crystal & space group & case & theory & remark & result \\
\hline
adsorbed Pd atom (Pd_ad) on free-standing monolayer 1T-PtS$_{2}$ & - & - & r²SCAN+rVV10 & - & stable defect charge q (E$_{F}$ = midgap) 0.00 e \\
ferroelectric LiTaO3 & R3c & interstitial Au & DD-RSH-CAM & a further charge may be stable; a lower state may be missing; the guest may have taken a host atom's site; this method missed its lab check & max. stable charge state q 5 e; lowest thermodynamically stable charge state 0.00 e \\
SiMe3(NHSiMe3) adsorbed on bare monoclinic HfO2(001) & - & coverage 0.95 per nm², intact & r²SCAN+rVV10 & the surface is metastable, as it has a lower form; at best metastable, as a reacted form is lower in r2SCAN+rVV10; a bond of the surface opens & d$_{min}$(C_ads-Hf_surf) 2.55 Å; closest H···O hydrogen-bonding contact, adsorbate N-H as donor 1.87 Å; largest change in Si-C bond length on adsorption 0.060 Å; largest change in N-H bond length on adsorption 0.016 Å; largest change in Si-N bond length on adsorption 0.013 Å \\
(110)-oriented silicon with hydrogen surface termination outside the reaction site & - & band of the umbrella of GeH3 bonded to Si (2 modes per cell) at the reacting site after the step Ge2H6(g) → GeH3* + GeH3* (at two top atoms that face each other across a trough (bare Si and bare Si)), in-plane cell area of 1.3 nm² & rev-vdW-DF2 & not checked against measurements; the product may have lower forms & I$_{IR}$ per cell (E ⊥ surface) 140 km/mol \\
Sn substituting for Ru at the Σ3 (111)[1-10] symmetric tilt grain boundary in CsCl-type RuAl & - & 3.24 solute atoms per nm² & PBEsol + Landauer transport & the same calculation in r2SCAN missed its lab check on pure metals' clean boundaries; the solute hardly binds there; the solute's site lies off the boundary plane; may not be converged & increase in resistance-area product over the clean boundary 0.25 fΩ m²; RA product 1.75 fΩ m²; average reflection probability R 70.8 %; areal Landauer conductance 0.4047 ×10¹⁵ S/m² \\
gaseous Co(CO)(NO)(N2) & - & name: carbonyl(dinitrogen)(nitrosyl)cobalt & CCSD(T)//ωB97X-D3(BJ) & - & vertical ionization energy 7.50 eV \\
wurtzite zinc oxide & P6$_{3}$mc & nearest-neighbor S$_{O}$–Cu$_{Zn}$ pair, charge 0, spin 1/2, about Cs symmetry, nucleus: O with 4 Zn at 1.97 to 1.98 Å, 5.4 Å from the atom with the most spin & r²SCAN on HSE06 geometries & in a test radical the isotropic part was over 25% off the all-electron value & ¹⁷O Fermi contact term -5.58 MHz; ¹⁷O anisotropic HFCC A$_{aniso}$ (A∥ = A$_{iso}$ + 2A_aniso) -1.98 MHz \\
clean (001) surface of tetragonal, β-Mo$_{2}$N-structured W$_{2}$N & - & ordered monolayer of the phosphonic acid C18H39O3P (R-PO(OH)2 → RPO3H* + ½ H2, R = octadecyl), molecular coverage 3.64 nm⁻², 2 per periodic cell & rev-vdW-DF2 & - & total number of gauche linkages in the tails 0 per cell; ⟨N$_{bonds}$⟩ (molecule–surface) 2.5 per molecule; avg. bond length, adsorbate O to substrate W 2.20 Å \\
the reaction O3* → O2* + O* on Ru(10-15) precovered with 2.2 tmm per nm² & - & 1.35 nm² cell, tmm: trimethylenemethane & harmonic transition-state theory on optB88-vdW//rev-vdW-DF2 & the same calculation in rev-vdW-DF2 missed its lab check on clean surfaces' barriers; the layer has a lower arrangement that the search missed; the layer rearranges into a higher form than its reference, and a lower one may exist; the search may have missed a lower arrangement of the layer; the barrier may be far too high, as the top wasn't joined to the reactant; any barrier to entering the layer is left out; no saddle, as the path falls straight to the products; further bonds break past the saddle & log10 γ (reaction probability per gas-phase collision with the surface, no blocking by the layer, 300 °C) 0.0 \\
an extra Zn atom in amorphous SiBCN with 8% H & - & Fermi level at mid-gap & PBEsol on r²SCAN geometries & not checked against measurements; the glass is a bond-switching model; no lower charge was tried; the guest binds to a flaw of the glass in some cells & most stable charge state 0.00 e \\
interstitially incorporated O close to where the SiO$_{2}$ film meets the 4H-SiC(11-20) substrate & - & 0.0 Å from interface 1 in a-SiO$_{2}$, bonded to 3 Si for q = +2 and to 2 Si for q = -2 & HSE06 hybrid DFT & one site in one model; the defect moves or rebonds away from this site; this method missed its lab check & isotropic C-13 HFC of the atom with the most spin, q = -1 98.0 MHz \\
amorphous In-Ga-O with In:Ga = 2:1 & - & In atom (bonded to 5 O at 2.05 to 2.24 Å), quenched sample no. 5, free of defects & LAK on r²SCAN geometries & such values missed their lab check, which had only other elements; a learned potential made the glass & C_Q(¹¹⁵In) 300 MHz \\
the reactant complex of the gas-phase ligand exchange NbHF4 + AlH3 → NbH2F3 + AlH2F & - & singlet & ωB97X-D3(BJ) & - & Nb–F distance (bond broken in the reaction) 1.86 Å; MBO(Nb–F) for the bond broken during the reaction 0.99; Al–H distance (bond broken in the reaction) 1.72 Å; MBO(Al–H) for the bond broken during the reaction 0.44; separation of the niobium and hydrogen atoms between which the reaction forms a bond 1.92 Å; Mayer bond order of the new Nb–H bond made by the reaction 0.49 \\
amorphous Ga-Zn-O with Ga:Zn = 1:5 & - & O atom (bonded to 4 Zn; 3.33 Å from the defect) at an O vacancy holding one H (charge -1; as H on metal; the missing O was bonded to 4 Zn; nearest metals Zn at 1.6 Å, Zn at 1.8 Å, Zn at 1.8 Å, Zn at 2.5 Å and Zn at 3.4 Å) & HSE06 on r²SCAN geometries & such values missed their lab check; a learned potential made the glass; metals trap two of the electrons, and in HSE06 such forms are almost never as stable as charge +1 & NQCC C_Q for ¹⁷O 1.84 MHz \\
2H-tungsten diselenide & - & nearest-neighbor Ta$_{W}$–N$_{Se}$ pair, 2H polytype, at the measured lattice, charge 0, Cs symmetry, local vibrational mode: the 2nd highest of 4 & RPBE & - & harmonic wavenumber 574 1/cm \\
hafnon (hafnium silicate) & - & nearest-neighbor Y$_{Hf}$–B$_{Si}$ pair, charge -1, spin 1/2, about Cs symmetry, nucleus: O with 1 Si at 1.63 Å and 2 Hf at 2.12 to 2.24 Å, 4.56 Å from the atom with the most spin, mean of 2 alike & PBEsol on HSE06 geometries & the sign means little, as η is near 1 & ¹⁷O quadrupolar coupling constant C$_{Q}$ -2.47 MHz \\
W(CO)6 adsorbed on Ge(100)-(2×1), with one OH and one H on each dimer, and every OH on the same side of the row & - & coverage 0.78 per nm², intact & RPBE-D3//r²SCAN+rVV10 & not checked against measurements & E$_{ad}$ (negative values indicate attraction to the surface) -0.51 eV \\
alpha-alumina & R-3c & Pt$_{Al}$, charge 0, spin 1/2, about C1 symmetry, nucleus: O with 4 Al at 1.82 to 2.01 Å, 4.26 Å from the atom with the most spin & PBEsol on HSE06 geometries & - & ¹⁷O Fermi contact term -6.96 MHz; ¹⁷O anisotropic HFCC A$_{aniso}$ (A∥ = A$_{iso}$ + 2A_aniso) -1.44 MHz; atomic spin population (Voronoi partitioning) 0.009 electrons \\
(OH + H)/AlN(10-10) (one Al-OH bond per top Al, one N-H bond per top N) & - & surface O atom (bonded to 2 H and Al; donating 2 H bonds to O; level with the adsorbate-free surface's top heavy atom) beside reacted WF6 (turned into F6OW (with O from the slab, on Al)), θ = 1.08 nm⁻² & r²SCAN+rVV10 & the surface is metastable, as it has a lower form; other products may be lower & d$_{min}$(O–H) 0.99 Å; largest bonded O–H distance 1.03 Å; bond distance R(O–Al) 1.85 Å; minimum d(H···A) for hydrogen bonds donated to O 1.49 Å \\
amorphous In-Ga-Zn oxide (In:Ga:Zn = 1:3:6) & - & Ga atom (bonded to 4 O at 1.83 to 1.91 Å) (the higher in coupling of 2 such), defect-free, quenched sample 5 & LAK on r²SCAN geometries & such values missed their lab check; a learned potential made the glass & nuclear quadrupole coupling constant C_Q of ⁷¹Ga 13.4 MHz \\
gas-phase oxidative addition Rh(EtCp)(CO) + CH4 → RhH(EtCp)(CH3)(CO) & - & - & ωB97X-D3(BJ) & - & reaction entropy ΔS$_{r}$ (298 K, 1 bar) -155.5 J/(mol K); reaction zero-point energy change ΔE$_{ZPE}$ 7.3 kJ/mol \\
niobium disilicide & P6$_{2}$22 & isolated 1.62 nm thick (10-10) slab, 23-layer slab, Si-terminated on both sides, outermost Si–Si interlayer spacing 0.66 Å before relaxation & PBEsol on rescaled r²SCAN geometries & this method missed its lab check on elements' work functions & Φ 4.39 eV \\
gaseous 1-C4H8 & - & name: 1-butene & binary-encounter-Bethe (BEB) theory on G0W0 levels//ωB97X-D3(BJ) & this method missed its lab check & peak electron-impact total ionization cross section (TICS) 11.2 Å² \\
Au_4 cluster on the clean InP(110) surface & - & most stable structure located, not reacted with the substrate & DFT (PBEsol) & the same calculation in r2SCAN+rVV10 missed its lab check; rests on an intact structure that is metastable against reacting with the surface; the program warned about an electronic state; the flat form isn't level & E$_{b}$ = [n E$_{adatom}$/slab − E$_{cluster}$/slab − (n − 1) E$_{slab}$]/n 0.59 eV; single-atom removal energy, referenced to an isolated adatom on the surface 0.57 eV \\
decomposition of SiH$_{3}$N(CH$_{3}$)$_{2}$* to SiH$_{2}$N(CH$_{3}$)$_{2}$* + H* over silicon-terminated tetragonal WSi$_{2}$(112) with preadsorbed fluorine (14.5 atoms/nm²) & - & in-plane cell area 1.24 nm² & optB88-vdW//rev-vdW-DF2 & the same calculation in rev-vdW-DF2 missed its lab check on clean surfaces' barriers; the layer has a lower arrangement that the search missed; the surface itself rearranges; the layer rearranges into a higher form than its reference, and a lower one may exist; may include a further rebuilding of the surface; any barrier to entering the layer is left out & E$_{TS}$ relative to the gas-phase reactant 0.17 eV \\
low-cristobalite SiO$_{2}$(101) (single-silanol coverage: 4.9 nm⁻²) & - & band of the C-C stretch of CH bonded to two C and Hf (mixed with the bend of CH bonded to two C and Hf; 2 modes per cell) at the reacting site after the step O-H* + HfCp(NMe2)3 → O-Hf(C5H5)(NMe2)2* + HNMe2, in-plane cell area of 1.6 nm² & r²SCAN+rVV10 & such values missed their lab check in r2SCAN+rVV10; the product may have lower forms & ν̃_harm of the band's lowest-wavenumber component 1389 1/cm; max. harmonic freq. in the band 1395 1/cm \\
4H-silicon carbide & - & nearest-neighbor V$_{C}$–P$_{Si}$ pair, on the hexagonal site of Si and the quasi-cubic site of C, magnetic moment 0 μB at charge +3 and 1 μB at charge +2, metastable configuration at charge +2 & r²SCAN + one-dimensional multiphonon theory with HSE06 coupling & the pair isn't bound at some charges; the repulsion is overstated; such values missed their lab check badly, and real capture can be far faster & direct MPE hole capture cross section at 300 K (initial charge +2) 1.6e-19 cm² \\
bare Pt(111) slab & - & N atom (bonded to 3 H, and to Pt of the surface) of intact adsorbed NH3, θ = 0.94 nm⁻² & r²SCAN ΔSCF on r²SCAN+rVV10 geometries & - & E$_{B}$(N 1s) (E$_{F}$ = 0, calibrated to one experimental line) 400.09 eV \\
gas-phase electron-impact dissociative ionization e + Ge(GeH$_{3}$)Cl$_{3}$ → Ge(GeH$_{3}$)Cl$_{2}$⁺ + Cl + 2e & - & - & CCSD(T)//ωB97X-D3(BJ) & not checked against measurements & thermodynamic threshold (T = 0 K) 11.37 eV \\
amorphous Ga-Zn oxide (Ga:Zn = 2:1) & - & O atom (bonded to 2 Ga and 1 Zn; 3.22 Å from the defect) at an O vacancy (charge 0; the missing O was bonded to 3 Ga; nearest metals Ga at 1.4 Å, Ga at 1.6 Å, Ga at 2.0 Å, Zn at 3.4 Å and Ga at 3.5 Å) & r2SCAN meta-GGA & such values missed their lab check; a learned potential made the glass & NQCC C_Q for ¹⁷O -4.81 MHz; EFG asymmetry parameter η 0.89 \\
intermediate state in Si-O bond cleavage by F⁻(aq) in SiO$_{2}$ modeled as the cluster Si(OH)$_{2}$F-OSi(OH)$_{3}$ & - & 1 further explicit water, etchant at 1 mol/L, associative path; at this point: adduct & B3LYP-D4/C-PCM & - & Si–O(leaving group) distance 1.672 Å \\
amorphous In-Ga-Zn oxide (In:Ga:Zn = 4:1:1) & - & Ga atom (bonded to 5 O at 1.86 to 1.98 Å), defect-free, quenched sample 7 & LAK on r²SCAN geometries & such values missed their lab check; a learned potential made the glass & nuclear quadrupole coupling constant C_Q of ⁷¹Ga 10.7 MHz \\